Within r²SCAN, K4Mo14N21 [P-6] is found to have a theoretical density of 6.13 g/cm^3, a decomposition energy ΔE_d (compound minus competing phases) of 49 meV atom⁻¹, an atomisation energy per atom of 5.21 eV atom⁻¹ and an electronic density of states at the Fermi level N(E_F) of 0.32 per eV per atom.
Within r²SCAN, Li2MgO2 [Ibca] is found to have a theoretical density of 2.34 g/cm^3, a decomposition energy ΔE_d (compound minus competing phases) of 81 meV atom⁻¹ and an atomisation energy per atom of 4.41 eV atom⁻¹.
Within HSE, SrMn3GaAl7Te16 [P1] is found to have a theoretical density of 4.56 g/cm^3 and a decomposition energy ΔE_d (compound minus competing phases) of 56 meV atom⁻¹.
Within r²SCAN, Ca17CuMo5ReO36 [P1] is found to have a theoretical density of 4.00 g/cm^3, a decomposition energy ΔE_d (compound minus competing phases) of 20 meV atom⁻¹ and an atomisation energy per atom of 5.76 eV atom⁻¹.
Ta3Fe4AlSb2 [P3m1] was studied in r²SCAN, where its theoretical density equals 11.17 g/cm^3, its decomposition energy ΔE_d (compound minus competing phases) equals 75 meV atom⁻¹ and its atomisation energy per atom equals 5.25 eV atom⁻¹.
In the lab, CaBAsO5 (hexagonal) shows a density of 3.7 g/cm³. CaBAsO5 [P21/c] was studied in r²SCAN, where its theoretical density equals 3.76 g/cm^3, its decomposition energy ΔE_d (compound minus competing phases) equals 46 meV atom⁻¹ and its atomisation energy per atom equals 5.50 eV atom⁻¹.
Hf3Pt2B4 [Immm] was studied in r²SCAN, where its theoretical density equals 14.50 g/cm^3, its atomisation energy per atom equals 7.15 eV atom⁻¹ and its electronic density of states at the Fermi level N(E_F) equals 0.247 per eV per atom.
Within r²SCAN, CaDyCo2Si2 [P4/nmm] is found to have a theoretical density of 5.86 g/cm^3, a decomposition energy ΔE_d (compound minus competing phases) of 46 meV atom⁻¹ and an electronic density of states at the Fermi level N(E_F) of 0.48 per eV per atom.
Within r²SCAN, Zn2B9N9 [P-62m] (no spin) is found to have a theoretical density of 2.66 g/cm^3, an atomisation energy per atom of 6.24 eV atom⁻¹ and an electronic density of states at the Fermi level N(E_F) of 0.053 per eV per atom.
Within r²SCAN, Ti2BC [Pmma] is found to have a theoretical density of 4.64 g/cm^3, a decomposition energy ΔE_d (compound minus competing phases) of 49 meV atom⁻¹, an atomisation energy per atom of 6.73 eV atom⁻¹ and an electronic density of states at the Fermi level N(E_F) of 0.37 per eV per atom.
B2 LuIr was studied in r²SCAN, where its theoretical density equals 16.43 g/cm^3, its decomposition energy ΔE_d (compound minus competing phases) equals -99 meV atom⁻¹, its atomisation energy per atom equals 6.74 eV atom⁻¹ and its electronic density of states at the Fermi level N(E_F) equals 0.31 per eV per atom.
BiMg16Si7O31F [Cm] was studied in r²SCAN0, where its theoretical density equals 4.00 g/cm^3 and its decomposition energy ΔE_d (compound minus competing phases) equals 118 meV atom⁻¹.
Within r²SCANh, TlAgZn14S16 [Imm2] is found to have a theoretical density of 4.46 g/cm^3.
Within r²SCAN, K2Cu6P5 [I4/mmm] is found to have a theoretical density of 4.38 g/cm^3, an atomisation energy per atom of 3.44 eV atom⁻¹ and an electronic density of states at the Fermi level N(E_F) of 0.489 per eV per atom.
Within r²SCAN+D4, Lu6Y4Te15 [C2/m] is found to have a theoretical density of 6.51 g/cm^3.
Within r²SCAN, Ca5In2Te6 [R-3m] is found to have a theoretical density of 4.58 g/cm^3, a decomposition energy ΔE_d (compound minus competing phases) of 38 meV atom⁻¹ and an atomisation energy per atom of 3.73 eV atom⁻¹.
Ni5Be4Zn [R-3m] was studied in r²SCAN, where its theoretical density equals 7.02 g/cm^3, its decomposition energy ΔE_d (compound minus competing phases) equals 56 meV atom⁻¹, its atomisation energy per atom equals 4.36 eV atom⁻¹ and its electronic density of states at the Fermi level N(E_F) equals 0.45 per eV per atom.
Within r²SCAN, nickel orthotellurate [Ia-3] is found to have a theoretical density of 6.22 g/cm^3, a decomposition energy ΔE_d (compound minus competing phases) of 37 meV atom⁻¹ and an atomisation energy per atom of 4.47 eV atom⁻¹.
CsSrHf6N9 [C2] was studied in r²SCAN, where its theoretical density equals 9.25 g/cm^3 and its atomisation energy per atom equals 6.60 eV atom⁻¹.
In experiments on Cu2O (Pn-3m), the density is 6 g/cm³ (293 to 298 K). Within r²SCAN+U+rVV10, Cu2O [Ima2] is found to have a theoretical density of 6.22 g/cm^3.
CsNa4Ca2Lu9O18 [C2/m] was studied in r²SCAN, where its theoretical density equals 6.81 g/cm^3 and its atomisation energy per atom equals 6.17 eV atom⁻¹.
Within r²SCAN, K3Cu3P2 [R-3m] is found to have a theoretical density of 3.32 g/cm^3, a decomposition energy ΔE_d (compound minus competing phases) of -48 meV atom⁻¹ and an atomisation energy per atom of 3.04 eV atom⁻¹.
Bi2In3S7 [Cmc21] was studied in r²SCAN+rVV10, where its theoretical density equals 5.57 g/cm^3, its decomposition energy ΔE_d (compound minus competing phases) equals 124 meV atom⁻¹, its atomisation energy per atom equals 3.40 eV atom⁻¹ and its electronic density of states at the Fermi level N(E_F) equals 0.29 per eV per atom.
Within r²SCAN, VMoC [Pnma] is found to have a theoretical density of 7.60 g/cm^3, a decomposition energy ΔE_d (compound minus competing phases) of 39 meV atom⁻¹, an atomisation energy per atom of 6.36 eV atom⁻¹ and an electronic density of states at the Fermi level N(E_F) of 0.53 per eV per atom.